First-principles data

formula & symmetry & system & theory & remark & ⁹¹Zr Fermi contact term A$_{iso}$ [MHz] \\
\hline
ZrSiO$_{4}$ & I4$_{1}$/amd & H$_{i}$–H$_{i}$ complex, charge -1, spin 1/2, about C1 symmetry, nucleus: Zr with 8 O at 2.15 to 2.30 Å and 2 H at 2.29 to 2.46 Å, 3.63 Å from the atom with the most spin & DFT-HSE06 & hardly checked against measurements for such a metal; this charge is never the stable one; much of the isotropic part may be the PAW potential's error; the isotropic part is numerically unsure by about 3 MHz; the orbital term is left out, and may be large; the isotropic part lacks core polarization & 14.3 \\